| Crystal | Symmetry | Functional | Remark | Formation enthalpy [eV per atom] | experimental value |
|---|---|---|---|---|---|
| NaGaGeSe₃S | P1 | PET-OMAD-S (machine-learned potential) | - | -0.60 | - |
| Sr₂SI₂ | P3̄m1 | rVV10 | - | -2.15 | - |
| Ba₂BiNbO₆ | C2/m | GGA-PBEsol | - | -2.55 | - |
| TaNbPd | P4/nmm | r2SCAN+SOC | - | -0.27 | - |
| Ca6Si2SO | C2/m | r2SCAN+rVV10 | doubtful: it includes the strain energy of another functional's geometry | -1.38 | - |
| Fr₂K₂OI₂ | I4/mmm | optPBE-vdW | - | -1.57 | - |
| Cu₃Al | I4/mmm | HSE | - | -0.19 | Cu3Al (phase not stated): formation enthalpy -16.8 kcal/mol (298 K) |
| KNbS₃ | Amm2 | SevenNet-0 (machine-learned potential) | doubtful: it relaxed to a cell whose proportions differ from the given one's by over 8% | -0.99 | - |
| GaPSSe3 | P1 | r²SCAN | - | -0.40 | - |
| V₂W₃C₂N₃ | P6̄m2 | SCAN | - | -0.49 | - |
| AgCuIn₂ | Amm2 | mBEEF | doubtful: it includes the strain energy of another functional's geometry | 0.01 | - |
| Mg2Al2Se5 | P-3m1 | rVV10 | - | -1.02 | - |
| V₄C₃ | Cmmm | HSE | doubtful: it includes the strain energy of another functional's geometry | -0.64 | - |
| Mg6Pd2Cu | P-3m1 | TM | - | -0.28 | - |
| LiN3 | R-3m | PET-OMAD-S (machine-learned potential) | - | -0.26 | LiN3 (C2/m): formation enthalpy 10.8 kJ/mol (298 K) |
| Ga₃Al₂N₄Sb | Cm | DFT-LDA | doubtful: it includes the strain energy of another functional's geometry | -0.71 | - |